Simulation summary

Compound  Symmetry  Functional  Remark  Alloy formation enthalpy from the P63/mmc parent compounds Rh3In and Mg3In [meV/atom]
Mg5RhIn2  Amm2  SCAN+rVV10  doubtful: it includes the strain energy of another functional's geometry  -117.5